| Compound | Symmetry | Theory | Result |
|---|---|---|---|
| NiAs-type TiSb | P63/mmc | DFT-PBEsol | electrical resistivity due to phonon scattering at 300 K along the least resistive direction 25.16 micro-ohm cm; ρ_max/ρ_min over crystal directions 3.80; electron-phonon resistivity at 77 K in the Ziman approximation 8.33 micro-ohm cm; phonon-limited temperature coefficient of resistivity α (300 K) 0.36 % per K; Drude scattering time τ at 300 K 12.5 fs; ħω_p (PBEsol) 2.81 eV |
| YSbTe4 | P4/nmm, No. 129 | DFT (LDA) | E_form -0.65 eV/atom |
| CdTl4Br6 | Im-3m, No. 229 | r2SCAN+rVV10 | calculated direct gap Eg^dir 2.90 eV |
| Sn2BaTe2S | Pmn2_1, No. 31 | DFT-r2SCAN | volume 33.2 Å^3/atom |